First-principles data

Calculations on Ba<sub>2</sub>SrLa<sub>3</sub>Ca<sub>6</sub> [I4mm, No. 107] with optB88-vdW (remark: doubtful: it relaxed to a cell whose proportions differ from the given one's by over 8%) yield a density of states within about 0.4 eV of the Fermi level of 1.417 states/eV per atom and an energy of mixing from BaSr2Ca3 and BaLa2Ca3 in the P4/mmm structure of 8.276 meV/atom.

With HSE06, we obtain for RuTi [R-3m] a density of states within about 0.4 eV of the Fermi level of 0.153 states/eV per atom.

With PBEsol, we obtain for Pd7Au [C2/m] a density of states within about 0.4 eV of the Fermi level of 1.643 states/eV per atom, a highest zone-centre vibration of the computed cell of 222.5 cm⁻¹ and an energy of mixing from Pd and Au in the P63/mmc structure of -15.45 meV/atom.

With optB88-vdW, we obtain for CuAg7Ge [Imm2] a density of states within about 0.4 eV of the Fermi level of 0.279 states/eV per atom.

With PBEsol, we obtain for Ba3ZrAl2O9 [P-3m1] a density of states within about 0.4 eV of the Fermi level of 0.722 states/eV per atom, a shear modulus (Hill average) of 73.86 GPa, a Young's modulus (Hill average) of 190.6 GPa, an elastic constant C11 of 254.2 GPa, an elastic constant C12 of 102.7 GPa and an elastic constant C13 of 97.07 GPa.

With PBEsol, we obtain for BeCu<sub>2</sub>GeTe<sub>4</sub> [I-42m, No. 121] a density of states within about 0.4 eV of the Fermi level of 0.243 states/eV per atom.

Calculations on W4AlB [I422] with LAK yield a density of states within about 0.4 eV of the Fermi level of 0.499 states/eV per atom.

Calculations on Y<sub>4</sub>Zr<sub>4</sub>PbSb<sub>3</sub> [I4mm, No. 107] with HSE12s yield a density of states within about 0.4 eV of the Fermi level of 0.662 states/eV per atom and an energy of mixing from YZrPb and YZrSb in the P4/nmm structure of -1.011 meV/atom.